## cubic GeTe(100)/tetragonal Ga2AsP(100) [zincblende (110)] junction
r2SCAN+rVV10 results
W_sep: 0.61 J/m²
minimum interfacial distance: 2.43 Å
interface dipole potential step ΔV: -0.47 eV

## I4/mmm Ba2ZrS4(001) on P-4m2 CdZnTe2(100) [zincblende (110)]
r2SCAN+rVV10 results
W_sep: 0.35 J/m²
minimum interfacial distance: 2.56 Å
interface dipole potential step ΔV: -1.57 eV

## Zr-terminated Zr2SnC(0001) (211 MAX structure) with a TiAl(101) overlayer
r2SCAN+rVV10 results
remark: this method failed its lab check
W_sep: 3.69 J/m²
work of adhesion (capped at twice the metal surface energy): 3.69 J/m²
wetting angle θ: 37 degrees

## F-43m AlP(110) on P31c Si3N4(10-10)
r2SCAN+rVV10 results
W_sep: 1.84 J/m²
minimum interfacial distance: 1.88 Å
interface dipole potential step ΔV: 1.01 eV

## Pmc21 ScAlN2(110) [wurtzite (10-10)] on R-3m NaLuS2(0001)
r2SCAN+rVV10 results
W_sep: 0.86 J/m²
minimum interfacial distance: 2.25 Å
interface dipole potential step ΔV: 1.16 eV

## cubic NbO(100)/TaN(10-10) (P-6m2) junction
r2SCAN+rVV10 results
W_sep: 4.74 J/m²
minimum interfacial distance: 2.27 Å
contact potential difference Φ(NbO) − Φ(TaN): -2.40 eV

## cubic ScF3(100)/cubic Co3O4(100) junction
r2SCAN+rVV10 results
W_sep: 1.79 J/m²
minimum interfacial distance: 1.87 Å
interface dipole potential step ΔV: 2.03 eV

## orthorhombic CoAsS(120)/tetragonal ZnCN2(110) junction
r2SCAN+rVV10 results
W_sep: 0.61 J/m²
minimum interfacial distance: 2.01 Å
interface dipole potential step ΔV: -0.88 eV

## orthorhombic CaB2O4(101)/cubic SrSe(100) junction
r2SCAN+rVV10 results
W_sep: 0.59 J/m²
minimum interfacial distance: 2.57 Å
interface dipole potential step ΔV: -0.10 eV

## MoN(10−10) (δ-MoN structure) with a Re(0001) overlayer
r2SCAN+rVV10 results
W_sep: 3.77 J/m²
work of adhesion (capped at twice the metal surface energy): 3.77 J/m²
wetting angle θ: 80 degrees
interface spacing: 1.63 Å

## orthorhombic RuSb2(010)/rhombohedral Bi2Te2Se(0001) junction
r2SCAN+rVV10 results
W_sep: 0.30 J/m²
minimum interfacial distance: 3.19 Å
interface dipole potential step ΔV: 0.14 eV

## tetragonal TaTe4(100)/orthorhombic Pd3B(110) junction
r2SCAN+rVV10 results
W_sep: 1.52 J/m²
minimum interfacial distance: 2.64 Å
contact potential difference Φ(TaTe4) − Φ(Pd3B): -0.11 eV